Simulation summary

Q: What does r2SCAN with HSE06 band edges give for carbon substituting for gallium in CuAu-I Ga$_{0.5}$Al$_{0.5}$As (ordered alloy) (remark: such peaks were too low in GaN; this method missed its lab check on levels)?
A: The luminescence peak if a centre of charge 0 captures a hole radiatively is 1.00 eV.

Task: estimate the r2SCAN with HSE06 band edges result for zirconium substituting for carbon in 4H-SiC (lattice site of multiplicity 2 and Wyckoff letter a, bonded to 4 Si, bond lengths averaging 1.89 Å) (remark: such peaks were too low in GaN).
Answer: luminescence peak if a centre of charge +1 captures a hole radiatively 1.33 eV